First-principles data

- gas-phase conversion of WOCl₄ to WO(SiH₃)Cl₃ via silylation by Si₂H₆ with release of SiH₃Cl: PBE0-D3(BJ) on a saddle from the learned potential OrbMol-v2 (remark: not checked against measurements; DFT didn't confirm this saddle) electronic energy of the singlet transition state relative to the separated reactants 109.3 kJ mol⁻¹
- the gas-phase oxidative addition Ru(Me-amd)2(CO) + HCl → RuH(Me-amd)2Cl(CO), Me-amd: N,N'-dimethylacetamidinate: ωB97M-V on a saddle from the learned potential OrbMol-v2 (remark: not checked against measurements; DFT didn't confirm this saddle) TS electronic energy relative to the isolated reactants (singlet surface, step 2 of 2) -33.7 kJ mol⁻¹
- gas-phase conversion of TaCl₅ to Ta(SiH₃)Cl₄ via silylation by Si₂H₆ with release of SiH₃Cl: PW6B95-D3(BJ) on a saddle from the learned potential OrbMol-v2 (remark: not checked against measurements; DFT didn't confirm this saddle) electronic energy of the singlet transition state relative to the separated reactants 109.8 kJ mol⁻¹
- gas-phase oxidative addition MoCp(CO)(NO) + H2 → MoH2Cp(CO)(NO): r2SCAN-D4 on a saddle from the learned potential OrbMol-v2 (remark: not checked against measurements; DFT didn't confirm this saddle) TS electronic energy relative to the isolated reactants (singlet surface, step 1 of 2) -1.3 kJ mol⁻¹, TS electronic energy relative to the isolated reactants (singlet surface, step 2 of 2) -117.4 kJ mol⁻¹
- insertion reaction CrO₂Cl₂ + SiH₂ → CrO₂(SiH₂Cl)Cl in the gas phase: r2SCAN-D4 on a saddle from the learned potential OrbMol-v2 (remark: not checked against measurements; DFT didn't confirm this saddle) TS electronic energy relative to the isolated reactants (singlet surface, step 1 of 2) -96.2 kJ mol⁻¹, TS electronic energy relative to the isolated reactants (singlet surface, step 2 of 2) -212.1 kJ mol⁻¹
- oxidative addition CuCl(g) + SiH₂Cl₂(g) → Cu(SiH₂Cl)Cl₂(g): PBE0-D3(BJ) on a saddle from the learned potential OrbMol-v2 (remark: not checked against measurements; DFT didn't confirm this saddle) electronic energy of the singlet transition state relative to the separated reactants -6.0 kJ mol⁻¹